DFT results

* amorphous SiO2 slab carrying 4.1 F atoms per nm² of surface, etch step (*O)SiF3 + CH3F(g) → *OCH3 + SiF4(g) (CH3F breaking the last Si-O back bond; once the site has reacted with 2 HF), at the Si atom initially coordinated to three F at 1.56, 1.57 and 1.57 Å and one O at 1.60 Å, breaking the 1.60 Å bond, 1.45 nm² supercell: HSE06-D3(BJ)//r2SCAN+rVV10 with a ωB97M-V cluster correction (remark: r2SCAN+rVV10 missed its lab check on barriers; one patch of a glass that a learned potential made; one site of one small amorphous model; the surface is metastable, as it has a lower form) activation energy from the adsorbed state 2.92 eV, transition state energy E_TS referenced to the free reactants 2.58 eV, backward barrier from the surface-bound products 2.60 eV